{"formula": "La₂NiPd₃Al₄", "sg": "No. 115", "xc": "DFT (r2SCAN)", "ΔHf [eV/atom]": -0.79}